Calculated properties

We ran HISS on a regular Si-Si bond with added H and F near the interface of SiO2 on Si0.75Ge0.25(001) strained to Si (at a depth of 1.6 Å in the Si0.75Ge0.25 from interface 1) (remark: one site in one model; one charge is only metastable; the passivant doesn't stay bonded at the defect; the defect moves or rebonds away from this site; the same calculation in HSE06 missed its lab check) and found that its thermodynamic charge transition level ε(+2/+1) referenced to the Si0.75Ge0.25 valence band maximum is -0.80 eV.